Relaxed structures from a DFT study of interstitial Ge at the perfect screw dislocation in Ge (Fd-3m)

They can include metastable forms and reference structures, such as a clean host or a free molecule. Learned potentials proposed many of the starting structures, and made any amorphous part.

The defect in the dipole's cell (Ge577), relaxed in r2SCAN:
577
Lattice="21.2816 -19.7002 2.0054 20.7081 19.7002 -2.014 0 0 16.0607" pbc="T T T"
Ge 30.171 10.254 -1.006
Ge 27.838 9.481 -0.771
Ge 13.866 6.904 -0.66
Ge 13.87 9.363 -0.727
Ge 25.522 6.195 -0.557
Ge 16.187 10.208 -0.585
Ge 23.175 10.287 -0.567
Ge 16.184 12.67 -0.553
Ge 25.487 13.593 -0.61
Ge 18.554 6.138 -0.487
Ge 20.868 6.984 -0.476
Ge 20.857 9.443 -0.523
Ge 23.167 12.748 -0.516
Ge 18.499 13.51 -0.475
Ge 18.587 3.68 -0.339
Ge 18.472 15.968 -0.34
Ge 20.779 16.824 -0.317
Ge 20.712 19.279 -0.059
Ge 16.448 0.378 -0.03
Ge 23.297 0.437 -0.05
Ge 40.795 0.402 0.007
Ge 14.191 -0.475 0.05
Ge 5.839 0.473 0.084
Ge 25.753 -3.66 0.413
Ge 14.115 -2.938 0.374
Ge 5.714 2.921 0.372
Ge 36.055 3.614 0.387
Ge 33.734 2.734 0.499
Ge 28.081 -2.818 0.555
Ge 8.047 3.67 0.628
Ge 11.826 -6.295 0.745
Ge 11.836 -3.876 0.667
Ge 8.046 6.15 0.731
Ge 30.458 -6.971 0.879
Ge 31.351 6.966 0.87
Ge 31.356 9.43 0.948
Ge 10.36 9.419 1.008
Ge 9.472 -6.985 1.082
Ge 10.36 6.952 1.09
Ge 32.774 -6.169 1.214
Ge 29.004 6.248 1.212
Ge 12.695 10.197 1.232
Ge 32.743 -3.69 1.308
Ge 28.994 3.813 1.285
Ge 26.673 10.296 1.283
Ge 26.673 12.763 1.345
Ge 7.065 -2.774 1.436
Ge 12.754 2.797 1.404
Ge 15.053 6.103 1.394
Ge 17.362 9.402 1.438
Ge 24.349 9.473 1.423
Ge 15.008 13.49 1.44
Ge 15.073 3.642 1.55
Ge 22.04 6.169 1.539
Ge 17.371 6.943 1.491
Ge 24.356 7.012 1.46
Ge 19.679 10.244 1.482
Ge 19.669 12.702 1.524
Ge 21.982 13.547 1.515
Ge 4.75 -3.639 1.559
Ge 35.077 -2.942 1.589
Ge 26.707 2.915 1.599
Ge 30.586 -0.727 1.655
Ge 10.756 -0.568 1.674
Ge 19.762 2.856 1.704
Ge 22.068 3.709 1.681
Ge 21.951 16.004 1.657
Ge 34.884 -0.491 1.859
Ge 17.54 -0.455 2.039
Ge 24.426 -0.395 2.009
Ge 2.288 0.44 1.984
Ge 12.973 0.369 1.964
Ge 19.84 0.402 1.988
Ge 37.238 0.366 1.982
Ge 26.707 0.458 1.959
Ge 6.978 -0.34 2.112
Ge 20.035 -16.842 2.271
Ge 22.342 -15.986 2.294
Ge 22.24 -3.697 2.309
Ge 17.595 -2.912 2.279
Ge 37.238 2.817 2.346
Ge 22.318 -13.527 2.431
Ge 19.955 -7.002 2.44
Ge 15.287 -3.756 2.383
Ge 24.548 -2.847 2.356
Ge 4.543 3.741 2.385
Ge 17.65 -12.77 2.472
Ge 24.634 -12.686 2.509
Ge 17.644 -10.306 2.526
Ge 24.633 -10.225 2.545
Ge 19.963 -9.463 2.483
Ge 15.3 -6.213 2.522
Ge 22.27 -6.157 2.452
Ge 15.326 -13.614 2.561
Ge 26.956 -6.921 2.626
Ge 10.626 -2.893 2.613
Ge 12.984 -9.498 2.733
Ge 26.951 -9.38 2.686
Ge 12.987 -7.047 2.74
Ge 29.303 -3.639 2.693
Ge 32.547 3.62 2.657
Ge 29.295 -6.123 2.831
Ge 9.202 3.006 2.761
Ge 32.534 6.096 2.799
Ge 9.105 0.597 3.046
Ge 30.173 10.264 3.014
Ge 33.976 -7.048 3.227
Ge 8.299 -6.129 3.161
Ge 30.193 3.02 3.247
Ge 11.55 6.112 3.168
Ge 8.315 -3.654 3.281
Ge 31.594 -2.75 3.318
Ge 11.553 3.642 3.314
Ge 27.843 7.019 3.277
Ge 13.868 9.39 3.287
Ge 27.842 9.48 3.264
Ge 13.875 6.927 3.358
Ge 16.19 10.215 3.427
Ge 23.17 10.28 3.445
Ge 25.482 13.581 3.392
Ge 29.963 0.637 3.545
Ge 18.546 6.13 3.524
Ge 25.522 6.2 3.465
Ge 20.861 6.977 3.534
Ge 20.853 9.437 3.488
Ge 16.182 12.674 3.456
Ge 23.164 12.74 3.494
Ge 18.497 13.516 3.538
Ge 36.277 -3.75 3.587
Ge 3.546 -2.836 3.626
Ge 16.264 2.816 3.618
Ge 25.539 3.741 3.604
Ge 38.585 -2.91 3.689
Ge 23.234 2.892 3.713
Ge 18.576 3.67 3.67
Ge 18.476 15.976 3.674
Ge 20.78 16.827 3.7
Ge 38.512 -0.452 3.923
Ge 3.383 -0.392 3.977
Ge 21.008 -0.423 4.022
Ge 16.309 0.37 3.991
Ge 23.293 0.436 3.992
Ge 33.907 0.375 4.05
Ge 40.821 0.402 3.98
Ge 20.7 19.282 3.971
Ge 13.99 -0.49 4.1
Ge 27.824 -0.371 4.058
Ge 5.64 0.46 4.06
Ge 23.52 -16.807 4.273
Ge 18.849 -16.034 4.311
Ge 18.762 -3.734 4.305
Ge 21.067 -2.879 4.283
Ge 21.143 -12.726 4.449
Ge 18.787 -6.192 4.44
Ge 25.732 -3.658 4.437
Ge 14.112 -2.939 4.388
Ge 5.714 2.922 4.387
Ge 36.066 3.646 4.424
Ge 18.825 -13.573 4.458
Ge 25.808 -13.502 4.519
Ge 21.136 -10.265 4.493
Ge 23.455 -9.424 4.537
Ge 16.472 -7.033 4.517
Ge 23.446 -6.963 4.487
Ge 14.157 -12.796 4.622
Ge 16.475 -9.494 4.55
Ge 25.765 -6.122 4.588
Ge 11.779 -3.688 4.643
Ge 28.049 -2.813 4.573
Ge 33.749 2.804 4.578
Ge 28.129 -12.686 4.694
Ge 14.159 -10.338 4.69
Ge 28.132 -10.228 4.71
Ge 11.78 -6.167 4.747
Ge 31.728 -0.511 4.684
Ge 7.992 3.859 4.683
Ge 8.002 6.278 4.762
Ge 30.478 -6.986 4.897
Ge 31.348 6.948 4.882
Ge 30.463 -9.448 4.965
Ge 10.368 9.424 5.025
Ge 31.354 9.416 4.958
Ge 9.465 -6.968 5.108
Ge 10.358 6.964 5.098
Ge 32.826 -6.27 5.217
Ge 32.846 -3.836 5.256
Ge 29.02 6.185 5.257
Ge 12.7 10.199 5.267
Ge 26.657 10.317 5.294
Ge 7.074 -2.815 5.417
Ge 29.024 3.719 5.356
Ge 15.05 6.088 5.408
Ge 24.342 9.475 5.439
Ge 26.656 12.773 5.362
Ge 12.764 2.759 5.451
Ge 17.369 6.936 5.507
Ge 24.345 7.015 5.475
Ge 17.362 9.398 5.451
Ge 19.68 10.244 5.495
Ge 19.673 12.704 5.535
Ge 15.022 13.482 5.463
Ge 21.989 13.552 5.527
Ge 4.755 -3.659 5.559
Ge 35.124 -2.933 5.609
Ge 26.7 2.922 5.627
Ge 15.081 3.622 5.569
Ge 22.032 6.172 5.553
Ge 9.073 0.55 5.687
Ge 19.752 2.858 5.716
Ge 22.057 3.714 5.694
Ge 21.962 16.012 5.669
Ge 35.191 -0.469 5.925
Ge 17.537 -0.458 6.002
Ge 6.857 -0.387 5.976
Ge 2.291 0.439 6.044
Ge 19.821 0.403 5.974
Ge 37.449 0.38 6.007
Ge 26.704 0.476 6.019
Ge 24.425 -0.393 6.057
Ge 12.854 0.325 6.128
Ge 20.04 -16.845 6.277
Ge 22.348 -15.995 6.302
Ge 22.236 -3.695 6.33
Ge 17.586 -2.912 6.286
Ge 22.324 -13.535 6.443
Ge 15.281 -3.761 6.402
Ge 24.544 -2.842 6.385
Ge 37.281 2.823 6.355
Ge 4.541 3.74 6.396
Ge 17.655 -12.756 6.492
Ge 24.639 -12.694 6.523
Ge 17.648 -10.297 6.544
Ge 19.965 -9.456 6.501
Ge 19.954 -6.998 6.46
Ge 15.299 -6.219 6.529
Ge 22.269 -6.154 6.471
Ge 15.337 -13.595 6.593
Ge 24.631 -10.236 6.559
Ge 26.95 -6.958 6.633
Ge 9.202 2.873 6.629
Ge 12.976 -9.498 6.716
Ge 26.958 -9.423 6.695
Ge 12.977 -7.037 6.703
Ge 29.281 -3.68 6.698
Ge 32.507 3.632 6.706
Ge 29.278 -6.148 6.829
Ge 10.626 -3.02 6.776
Ge 32.521 6.109 6.827
Ge 30.169 10.257 7.023
Ge 10.725 -0.611 7.061
Ge 8.276 -6.124 7.185
Ge 31.651 -3.092 7.243
Ge 31.794 -0.676 7.196
Ge 11.53 6.107 7.177
Ge 33.988 -7.048 7.276
Ge 8.275 -3.655 7.329
Ge 11.513 3.633 7.297
Ge 27.821 7.054 7.26
Ge 13.874 9.358 7.3
Ge 27.83 9.499 7.261
Ge 30.193 2.868 7.354
Ge 13.868 6.9 7.369
Ge 16.191 10.203 7.444
Ge 25.484 13.599 7.417
Ge 18.552 6.139 7.542
Ge 25.513 6.206 7.478
Ge 20.855 9.446 7.506
Ge 23.172 10.291 7.462
Ge 16.191 12.662 7.475
Ge 23.164 12.752 7.513
Ge 36.302 -3.761 7.599
Ge 3.566 -2.836 7.631
Ge 16.28 2.825 7.645
Ge 25.526 3.75 7.622
Ge 20.865 6.986 7.552
Ge 18.504 13.507 7.555
Ge 38.603 -2.913 7.715
Ge 23.219 2.896 7.725
Ge 18.585 3.682 7.691
Ge 18.486 15.965 7.693
Ge 20.789 16.823 7.716
Ge 33.924 0.324 7.934
Ge 38.569 -0.458 7.984
Ge 3.519 -0.389 7.999
Ge 20.947 -0.423 8.035
Ge 16.448 0.379 7.999
Ge 23.232 0.441 8.003
Ge 40.839 0.408 8.019
Ge 20.728 19.278 7.969
Ge 14.19 -0.474 8.079
Ge 27.837 -0.4 8.067
Ge 5.837 0.472 8.11
Ge 23.515 -16.805 8.295
Ge 18.875 -16.019 8.324
Ge 18.751 -3.729 8.318
Ge 21.055 -2.877 8.298
Ge 30.048 0.557 8.344
Ge 25.742 -3.67 8.447
Ge 14.114 -2.938 8.403
Ge 5.714 2.92 8.4
Ge 36.08 3.628 8.425
Ge 18.84 -13.563 8.47
Ge 25.809 -13.503 8.543
Ge 21.154 -12.72 8.459
Ge 21.142 -10.262 8.506
Ge 23.459 -9.422 8.55
Ge 16.462 -7.032 8.535
Ge 23.448 -6.964 8.501
Ge 18.777 -6.188 8.456
Ge 14.146 -12.777 8.642
Ge 16.471 -9.491 8.567
Ge 25.769 -6.131 8.596
Ge 28.062 -2.83 8.594
Ge 33.766 2.763 8.553
Ge 14.143 -10.308 8.704
Ge 11.835 -3.875 8.697
Ge 8.047 3.668 8.658
Ge 28.123 -12.67 8.761
Ge 28.126 -10.218 8.756
Ge 11.826 -6.294 8.775
Ge 8.046 6.146 8.762
Ge 30.469 -6.985 8.906
Ge 31.347 6.977 8.901
Ge 30.464 -9.449 8.982
Ge 10.361 9.412 9.042
Ge 31.356 9.437 8.977
Ge 9.471 -6.983 9.111
Ge 10.36 6.946 9.122
Ge 32.805 -6.235 9.25
Ge 28.994 6.282 9.238
Ge 32.822 -3.784 9.33
Ge 28.99 3.858 9.305
Ge 12.703 10.172 9.27
Ge 26.665 10.317 9.311
Ge 12.753 2.798 9.435
Ge 15.052 6.104 9.427
Ge 26.668 12.777 9.374
Ge 7.063 -2.772 9.466
Ge 17.371 6.942 9.524
Ge 24.347 7.023 9.492
Ge 17.362 9.401 9.471
Ge 24.345 9.482 9.454
Ge 19.679 10.244 9.515
Ge 15.02 13.471 9.474
Ge 21.981 13.548 9.548
Ge 4.747 -3.635 9.588
Ge 35.13 -2.952 9.608
Ge 26.709 2.922 9.623
Ge 15.072 3.644 9.582
Ge 22.034 6.176 9.571
Ge 19.668 12.703 9.559
Ge 10.755 -0.566 9.703
Ge 19.755 2.86 9.737
Ge 22.058 3.717 9.714
Ge 21.95 16.005 9.695
Ge 35.1 -0.495 9.901
Ge 24.376 -0.396 10.044
Ge 2.298 0.44 10.014
Ge 12.972 0.37 9.995
Ge 19.819 0.406 10.032
Ge 37.384 0.374 10.004
Ge 26.638 0.459 9.982
Ge 17.526 -0.454 10.076
Ge 6.972 -0.339 10.143
Ge 20.049 -16.838 10.297
Ge 22.351 -15.982 10.322
Ge 22.234 -3.699 10.339
Ge 17.591 -2.911 10.312
Ge 15.284 -3.755 10.414
Ge 24.54 -2.844 10.386
Ge 37.276 2.823 10.373
Ge 4.545 3.741 10.415
Ge 22.323 -13.524 10.46
Ge 17.659 -12.763 10.503
Ge 24.637 -12.685 10.539
Ge 19.966 -9.46 10.513
Ge 19.954 -7.001 10.47
Ge 22.268 -6.157 10.482
Ge 15.338 -13.604 10.595
Ge 17.648 -10.302 10.556
Ge 24.634 -10.225 10.574
Ge 15.299 -6.212 10.553
Ge 10.625 -2.89 10.643
Ge 26.951 -9.383 10.715
Ge 26.956 -6.926 10.652
Ge 29.313 -3.661 10.716
Ge 32.554 3.657 10.677
Ge 12.984 -9.495 10.763
Ge 12.987 -7.045 10.77
Ge 29.295 -6.133 10.844
Ge 9.199 3.005 10.793
Ge 32.546 6.124 10.827
Ge 30.099 0.608 10.935
Ge 30.173 10.275 11.041
Ge 9.102 0.596 11.077
Ge 8.297 -6.123 11.19
Ge 30.205 3.018 11.226
Ge 11.549 6.111 11.202
Ge 33.994 -7.081 11.269
Ge 8.315 -3.65 11.311
Ge 31.656 -2.963 11.304
Ge 11.552 3.64 11.346
Ge 27.828 7.056 11.29
Ge 13.868 9.385 11.331
Ge 27.836 9.506 11.288
Ge 13.875 6.923 11.396
Ge 25.481 13.583 11.427
Ge 25.519 6.209 11.491
Ge 20.852 9.438 11.522
Ge 16.19 10.211 11.464
Ge 23.169 10.282 11.479
Ge 16.182 12.67 11.498
Ge 23.163 12.742 11.528
Ge 36.291 -3.772 11.616
Ge 25.536 3.75 11.62
Ge 18.544 6.132 11.558
Ge 20.859 6.98 11.568
Ge 18.496 13.515 11.576
Ge 38.596 -2.917 11.722
Ge 3.545 -2.836 11.662
Ge 16.262 2.818 11.651
Ge 23.232 2.898 11.74
Ge 18.573 3.673 11.705
Ge 18.466 15.974 11.717
Ge 20.773 16.826 11.74
Ge 27.991 -0.339 11.924
Ge 38.568 -0.459 11.971
Ge 3.378 -0.392 12.015
Ge 16.304 0.372 12.029
Ge 23.282 0.445 12.032
Ge 34.045 0.378 11.973
Ge 40.858 0.401 12.022
Ge 20.695 19.279 12.027
Ge 31.851 -0.625 12.074
Ge 13.986 -0.489 12.133
Ge 21.001 -0.42 12.06
Ge 5.636 0.459 12.096
Ge 23.523 -16.807 12.303
Ge 18.875 -16.023 12.341
Ge 18.763 -3.731 12.335
Ge 21.068 -2.876 12.314
Ge 14.112 -2.937 12.419
Ge 5.712 2.922 12.419
Ge 36.087 3.649 12.444
Ge 18.839 -13.563 12.487
Ge 25.807 -13.503 12.55
Ge 21.154 -12.717 12.479
Ge 21.143 -10.257 12.523
Ge 16.476 -7.027 12.548
Ge 23.456 -6.953 12.515
Ge 18.791 -6.188 12.471
Ge 25.75 -3.639 12.454
Ge 16.481 -9.486 12.58
Ge 23.462 -9.415 12.566
Ge 25.777 -6.108 12.613
Ge 28.071 -2.78 12.572
Ge 33.774 2.801 12.566
Ge 14.169 -12.781 12.65
Ge 28.128 -12.689 12.725
Ge 14.165 -10.326 12.719
Ge 28.129 -10.232 12.74
Ge 11.779 -3.685 12.673
Ge 7.991 3.859 12.715
Ge 11.781 -6.163 12.776
Ge 8 6.278 12.793
Ge 30.465 -6.989 12.923
Ge 31.355 6.971 12.901
Ge 30.457 -9.45 12.994
Ge 31.357 9.433 12.984
Ge 9.465 -6.961 13.136
Ge 10.355 6.967 13.13
Ge 10.362 9.428 13.058
Ge 32.821 -6.304 13.247
Ge 29.023 6.216 13.241
Ge 32.823 -3.884 13.315
Ge 29.017 3.763 13.303
Ge 12.693 10.206 13.307
Ge 26.659 10.315 13.33
Ge 7.074 -2.815 13.449
Ge 15.05 6.087 13.444
Ge 26.657 12.771 13.397
Ge 12.763 2.759 13.484
Ge 17.369 6.936 13.542
Ge 24.347 7.014 13.507
Ge 17.362 9.398 13.487
Ge 24.343 9.473 13.47
Ge 19.68 10.243 13.529
Ge 15.008 13.486 13.498
Ge 4.755 -3.658 13.595
Ge 35.106 -2.948 13.613
Ge 26.715 2.932 13.631
Ge 15.08 3.621 13.604
Ge 22.033 6.173 13.584
Ge 19.673 12.704 13.571
Ge 21.989 13.551 13.561
Ge 9.072 0.55 13.719
Ge 19.754 2.859 13.748
Ge 22.06 3.715 13.725
Ge 21.96 16.011 13.704
Ge 35.192 -0.486 13.931
Ge 26.827 0.48 13.932
Ge 17.54 -0.456 14.038
Ge 6.856 -0.387 14.009
Ge 24.507 -0.382 14.046
Ge 19.825 0.404 14.013
Ge 37.448 0.37 14.026
Ge 2.287 0.436 14.09
Ge 12.851 0.325 14.162
Ge 20.05 -16.844 14.311
Ge 22.354 -15.992 14.335
Ge 17.589 -2.91 14.317
Ge 15.284 -3.758 14.432
Ge 22.252 -3.686 14.354
Ge 24.565 -2.831 14.406
Ge 37.278 2.814 14.384
Ge 4.54 3.74 14.429
Ge 22.328 -13.533 14.475
Ge 17.664 -12.751 14.52
Ge 19.972 -9.45 14.531
Ge 19.963 -6.991 14.49
Ge 22.28 -6.146 14.499
Ge 15.346 -13.589 14.619
Ge 24.642 -12.691 14.555
Ge 17.654 -10.291 14.573
Ge 24.633 -10.232 14.589
Ge 15.302 -6.215 14.559
Ge 31.725 -0.615 14.573
Ge 12.98 -9.488 14.745
Ge 26.958 -9.417 14.724
Ge 12.98 -7.03 14.732
Ge 26.951 -6.951 14.661
Ge 29.272 -3.663 14.697
Ge 9.201 2.874 14.66
Ge 32.552 3.676 14.699
Ge 10.627 -3.02 14.808
Ge 32.537 6.142 14.843
Ge 29.274 -6.134 14.856
Ge 10.724 -0.612 15.095
Ge 8.277 -6.125 15.217
Ge 31.603 -2.971 15.213
Ge 11.528 6.108 15.207
Ge 33.973 -7.038 15.321
Ge 30.206 3.039 15.291
Ge 11.512 3.635 15.329
Ge 27.835 7.029 15.286
Ge 8.277 -3.656 15.36
Ge 36.259 -3.756 15.633
Ge 25.54 3.737 15.643
Ge 3.565 -2.837 15.666
Ge 16.283 2.822 15.676
Ge 23.232 2.893 15.749
Ge 38.568 -2.911 15.75
Ge 33.769 0.302 15.826
Ge 30.134 0.673 15.799
Ge 38.505 -0.458 16.041
Ge 3.521 -0.39 16.038
Ge 20.992 -0.421 16.054
Ge 27.9 -0.38 16.067
Ge 23.514 -16.806 16.331
Ge 18.76 -3.724 16.347
Ge 21.068 -2.875 16.324
Ge 18.872 -16.022 16.354
Ge 18.839 -13.565 16.5
Ge 21.153 -12.72 16.49
Ge 21.143 -10.262 16.537
Ge 23.454 -6.96 16.533
Ge 18.784 -6.183 16.485
Ge 25.808 -13.503 16.574
Ge 16.478 -9.483 16.596
Ge 23.461 -9.42 16.581
Ge 16.469 -7.025 16.564
Ge 25.775 -6.124 16.628
Ge 14.159 -12.758 16.665
Ge 14.151 -10.294 16.731
Ge 28.121 -12.666 16.792
Ge 28.124 -10.213 16.786
Ge 30.459 -9.437 17.012
